Computed values

Compound & Space group & Case & Method & Remark & Result \\
\hline
Cu$_4$Pd$_4$Mn & I4/mmm & - & DFT-LDA & - & theoretical E$_g$ 0.00 eV \\
ordered Ga$_{1.5}$Al$_{0.5}$NP & Amm2 & gallium-site germanium (Ge$_{\mathrm{Ga}}$) (site 1 of 2), substitution level 1/18 & DFT (PBEsol) & - & ΔE$_{sub}$ 0.82 eV \\
ordered W$_{0.5}$Mo$_{0.5}$S$_{1.5}$Se$_{0.5}$ & Imm2 & neutral sulfur vacancy (V$_{\mathrm{S}}$) (site 3 of 3), vs. pure elements, 24 atoms/cell & r²SCAN+D3(BJ) & - & E$_{form}$ 3.51 eV \\
BiCu & - & bismuth-site indium (In$_{\mathrm{Bi}}$) (11-fold site) in a sheet, substitution level 1/16 & optB88-vdW & doubtful & workfunction 3.95 eV \\
Al$_2$Ru$_3$Mo & P4/mmm & (110) facet, 4.2 Å thick & HSEsol & - & average DOS within approximately ±0.2 eV of the Fermi level 0.628 states/eV per atom \\
Zn$_2$IrMg & I4/mmm & (100) facet, 3.8 Å thick & HISS+SOC & doubtful & workfunction 3.12 eV \\
MoTa$_2$S$_5$Se & - & neutral tantalum vacancy (V$_{\mathrm{Ta}}$) in a sheet, 36-atom simulation cell & DFT (PBEsol) & - & average DOS within approximately ±0.4 eV of the Fermi level 0.565 states/eV per atom; degree of spin polarisation around E$_F$ -1.45 %; total spin magnetic moment of the cell 1.772 Bohr magnetons; maximum site-projected spin moment 0.251 Bohr magnetons \\
Zr3N & R-3c & neutral Zr vacancy, 32-atom cell, N-rich & rev-vdW-DF2 & doubtful: it includes the strain energy of another functional's geometry & E$_{form}$ 2.29 eV \\
MnCr$_4$AgSe$_8$ & I-4m2 & selenium-site arsenic (As$_{\mathrm{Se}}$) (next to 3 Cr and 1 Mn), substitution level 1/16 & r²SCAN+rVV10 & - & average DOS within approximately ±0.4 eV of the Fermi level 0.264 states/eV per atom; degree of spin polarisation around E$_F$ 64.77 %; total spin magnetic moment of the cell 31.02 Bohr magnetons; maximum site-projected spin moment 4.294 Bohr magnetons \\
Zn2GeSi2O8 & C2/m & Sb substituting for Si, 16.7% Sb & DFT (PBEsol) & - & total spin magnetic moment of the cell 0.926 Bohr magnetons; maximum site-projected spin moment 0.183 Bohr magnetons \\
Ti$_2$Te$_3$ & C2/m & (001) facet, 17.3 Å thick & r2SCAN meta-GGA & - & surface energy γ 0.32 J m-2 \\
MnFe3Co & Imm2 & (100) surface, 4.8 Å film & HISS & doubtful: the cells may differ in a second way, such as a distortion that only some of them made, so their differences needn't come from the stated change & workfunction 3.75 eV \\